triclinic H3CdSI3 (P1, triclinic), 2D slab, 1L; GAM; calculated smallest direct gap: 2.831 eV
Ca4PBr5 (C2/m); HSE06; calculated smallest direct gap: 3.022 eV; hole mass (harmonic mean over directions): 0.870 m_e
trigonal GaAl2N2P(11-20) slab (P3m1, trigonal), 5.0 Å slab; HSE06; calculated smallest direct gap: 1.824 eV
SrYSe2F (P4/nmm), (100) surface, 8.1 Å film; r2SCAN; calculated smallest direct gap: 1.122 eV
rhombohedral ordered In0.4Al0.6P (R3m, rhombohedral); HSEsol; calculated smallest direct gap: 2.331 eV
monoclinic Sn2PtS6 (C2/m, monoclinic), 2D slab, 2L; r²SCAN+D3(BJ)+SOC; calculated smallest direct gap: 1.996 eV
MgCd2Se2Te (P3m1), (11-20) surface, 8.7 Å film; rMS-RPBEl; calculated smallest direct gap: 1.960 eV
Na3Sr3Sb2Bi, (10-10) film, about 14 Å thick (on the ordered crystal's own axes), with Ca for the outermost Sr; HISS; calculated smallest direct gap: 1.181 eV
orthorhombic NaLiTe(010) slab (Pnma, orthorhombic), 9.1 Å slab; HSE06; calculated smallest direct gap: 2.840 eV
BaCu2Te2 (Pnma), (010) surface, 6.6 Å film; LDA; calculated smallest direct gap: 1.005 eV
trigonal RbHgTlCl6 (P312, trigonal); HISS; calculated smallest direct gap: 3.872 eV
tetragonal MgC2 (magnesium acetylide) (P4_2/mnm, tetragonal), (100)-oriented surface, 3.9 Å slab; HISS; calculated smallest direct gap: 5.460 eV
rhombohedral Mg2Pb3S4Se (R-3m, rhombohedral); HSEsol; calculated smallest direct gap: 1.442 eV
orthorhombic K2PtSb2(100) slab (Cmcm, orthorhombic), 10.3 Å slab; HISS (remark: doubtful: the cells may differ in a second way, such as a distortion that only some of them made, so their differences needn't come from the stated change); calculated smallest direct gap: 0.318 eV
Tl3ClBr2 (Immm), (100) surface, 11.5 Å film; HSE06; calculated smallest direct gap: 2.863 eV
4H-silver iodide (P6_3mc, hexagonal), 2D slab, 4L; r²SCAN+D3(BJ); calculated smallest direct gap: 2.061 eV; vs measured: bulk AgI (wurtzite, P63mc): band gap 2.8 eV (300 K)